Computed values

Within DFT (r2SCAN), a neutral vacancy on the Ni sublattice (VNi) in Nb-Rh-Ni compound NbRhNi4 (space group F-43m) (24-atom cell) is found to have a density of states within about 0.4 eV of the Fermi energy of 1.182 states/eV per atom.
Within hybrid DFT (HSE06), a neutral O interstitial (O_i) in gadolinium bismuth oxide (Gd6BiO12) (space group R-3) (38-atom cell) is found to have a density of states within about 0.4 eV of the Fermi energy of 0.113 states/eV per atom, a spin polarization near the Fermi level of 96.32 %, a total spin magnetic moment of the cell of 82 Bohr magnetons and a maximum site-projected spin moment of 6.918 Bohr magnetons.